| compound | symmetry | theory | result |
|---|---|---|---|
| CaNi | Pnma | r2SCAN | R(450 nm) 51 %; R(550 nm) 50 %; R(633 nm) 48 %; R(650 nm) 49 % |
| K2TeSe3 | P21/c | r²SCAN+rVV10 | energy offset between the first and second valence bands 0.00 eV |